Au₂GaZn₂ [Pmmn, orthorhombic] was studied in DFT (r2SCAN), where its 400–700 nm absorption cross section per volume of a sphere in water in the small-particle limit equals 16 μm²/μm³ and its 700–1350 nm absorption cross section per volume of a sphere in water in the small-particle limit equals 1.9 μm²/μm³. Within DFT (r2SCAN), Ca₃Ga₂ [Immm, orthorhombic] (remark: metallic, and in good metals electrons carry most of the heat) is found to have a K/G of 1.51, a longitudinal sound velocity v_L of 4.55 km s⁻¹, a shear wave velocity of 2.70 km s⁻¹, an average speed of sound of 2.99 km s⁻¹, a Debye temperature T_D of 296 K and a minimum lattice thermal conductivity κ_min of 0.61 W/m·K. Within DFT (r2SCAN), Bi₂PtZr₆ [P-62m, hexagonal] is found to have an interband part of Im ε(ω) at a photon energy of 0.5 eV of 45, an interband part of Im ε(ω) at a photon energy of 0.75 eV of 34, an interband part of Im ε(ω) at a photon energy of 1 eV of 30, an interband part of Im ε(ω) at a photon energy of 1.25 eV of 31, an interband part of Im ε(ω) at a photon energy of 1.5 eV of 33 and an interband part of Im ε(ω) at a photon energy of 2 eV of 21. C₁₇H₁₉IrOS [P-1, triclinic] was studied in r2SCAN+rVV10 shifted to the HSE06 gap, where its direct-transition absorption onset at α = 1 × 10⁴ cm⁻¹ equals 2.95 eV, its theoretical absorption onset energy minus bandgap equals 0.01 eV, its direct-transition absorption onset at α = 10 × 10⁴ cm⁻¹ equals 3.61 eV, its direct absorption coefficient at 589 nm equals 0.00 per μm and its ideal solar conversion efficiency of a 0.5 micron thick PV cell without phonon-assisted absorption equals 3.2 %.